## ReS2Se4W2 (#156)
rev-vdW-DF2 results
formation energy from the elements: -0.5 eV atom⁻¹